Computed values

CH3CH2C(O)CHCHCCHCH* → CH3CH2C(O)CCHCCHCH* + H* on Mo(110); harmonic transition-state theory on RPBE//rev-vdW-DF2; log₁₀ of the forward rate constant kf (s⁻¹) at 200 °C 10.5; log₁₀ of the forward rate constant kf (s⁻¹) at 300 °C 11.0; log₁₀ of the forward rate constant kf (s⁻¹) at 400 °C 11.4; base-10 logarithm of the per-site reverse rate constant in s⁻¹ at 300 °C and unit coverages 5.2
CH2CH2CH2C* → CHCH2CH2C* + H* on Ru(0001); harmonic transition-state theory on rev-vdW-DF2 (remark: this method missed its lab check on barriers); log₁₀ of the forward rate constant kf (s⁻¹) at 200 °C 10.5; log₁₀ of the forward rate constant kf (s⁻¹) at 300 °C 11.0; log₁₀ of the forward rate constant kf (s⁻¹) at 400 °C 11.3; base-10 logarithm of the per-site reverse rate constant in s⁻¹ at 300 °C and unit coverages 7.4
the reaction Ir(CH2CHCHCH2)* → Ir(CH2CHCCH2)* + H* on Ir(111); harmonic transition-state theory on rev-vdW-DF2 (remark: this method missed its lab check on barriers); log₁₀ of the forward rate constant kf (s⁻¹) at 200 °C 4.4; log₁₀ of the forward rate constant kf (s⁻¹) at 300 °C 5.7; log₁₀ of the forward rate constant kf (s⁻¹) at 400 °C 6.6; base-10 logarithm of the per-site reverse rate constant in s⁻¹ at 300 °C and unit coverages 6.7
splitting of surface-bound PO into adsorbed oxygen and phosphorus atoms on Rh(111); harmonic transition-state theory on rev-vdW-DF2 (remark: this method missed its lab check on barriers); log₁₀ of the forward rate constant kf (s⁻¹) at 200 °C -1.3; log₁₀ of the forward rate constant kf (s⁻¹) at 300 °C 1.1; log₁₀ of the forward rate constant kf (s⁻¹) at 400 °C 2.8; base-10 logarithm of the per-site reverse rate constant in s⁻¹ at 300 °C and unit coverages 3.2
the reaction SiF3N(CH3)2* → SiF2N(CH3)2* + F* on Si-terminated tetragonal MoSi2(112); harmonic transition-state theory on optB88-vdW//rev-vdW-DF2 (remark: the same calculation in rev-vdW-DF2 missed its lab check on barriers); log₁₀ of the forward rate constant kf (s⁻¹) at 200 °C 6.3; log₁₀ of the forward rate constant kf (s⁻¹) at 300 °C 7.2; log₁₀ of the forward rate constant kf (s⁻¹) at 400 °C 7.8; base-10 logarithm of the per-site reverse rate constant in s⁻¹ at 300 °C and unit coverages -1.1; log10 of the reactive sticking coefficient at 300 °C -3.5
reaction between adsorbed Al(CH3CH(CH2)CH3)3I and adsorbed TiI3 that yields adsorbed Al(CH3CH(CH2)CH3)2I and adsorbed Ti(CH3CH(CH2)CH3)I3 on the Al-terminated (110) surface of Al3Ti; harmonic transition-state theory on r²SCAN+rVV10//rev-vdW-DF2 (remark: the same calculation in rev-vdW-DF2 missed its lab check on barriers; may include the slab's own magnetism; only an estimate, as no saddle converged); log10 of the forward reaction rate per site in s⁻¹ at unit coverages and 200 °C -1.2; log10 of the forward reaction rate per site in s⁻¹ at unit coverages and 300 °C 1.0; log10 of the forward reaction rate per site in s⁻¹ at unit coverages and 400 °C 2.5; base-10 logarithm of the per-site reverse rate constant in s⁻¹ at 300 °C and unit coverages -1.5
reaction CH3CHCH2(a) → CH3CCH2(a) + H(a) on Al-terminated γ-TiAl(110); harmonic transition-state theory on optB88-vdW//rev-vdW-DF2 (remark: the same calculation in rev-vdW-DF2 missed its lab check on barriers); log₁₀ of the forward rate constant kf (s⁻¹) at 200 °C 6.3; log₁₀ of the forward rate constant kf (s⁻¹) at 300 °C 7.1; log₁₀ of the forward rate constant kf (s⁻¹) at 400 °C 7.6; base-10 logarithm of the per-site reverse rate constant in s⁻¹ at 300 °C and unit coverages 4.7; log10 of the reactive sticking coefficient at 300 °C -5.2
the reaction SiClF2* → SiClF* + F* on Co/Si-terminated CoSi(100); harmonic transition-state theory on RPBE//rev-vdW-DF2 (remark: no saddle was found on the path); log₁₀ of the forward rate constant kf (s⁻¹) at 200 °C 6.3; log₁₀ of the forward rate constant kf (s⁻¹) at 300 °C 7.6; log₁₀ of the forward rate constant kf (s⁻¹) at 400 °C 8.5
surface reaction Ti(NH2)Br4_ads → Ti(NH2)Br3_ads + Br_ads on TiN(100), N/Ti termination; harmonic transition-state theory on r²SCAN+rVV10//rev-vdW-DF2 (remark: the same calculation in rev-vdW-DF2 missed its lab check on barriers); log₁₀ of the forward rate constant kf (s⁻¹) at 200 °C 7.0; log₁₀ of the forward rate constant kf (s⁻¹) at 300 °C 8.0; log₁₀ of the forward rate constant kf (s⁻¹) at 400 °C 8.6; base-10 logarithm of the per-site reverse rate constant in s⁻¹ at 300 °C and unit coverages -0.6